Within GGA-PBEsol, the band of the O-H stretch of OH bonded to Zr (one mode per cell) at the reacting site after the step Zr-O-H* + HfCl4 → Zr-O-HfCl3* + HCl (earlier: ZrCl4 binds at O-H and loses Cl as HCl, then H2O replaces the grafted group's Cl with OH, releasing HCl (three times)) on α-cristobalite SiO2(101) surface with 4.9 single silanol groups per nm² (1.6 nm² cell) (remark: the product may have lower forms) is found to have a mean length of the stretching bonds of 0.970 Å.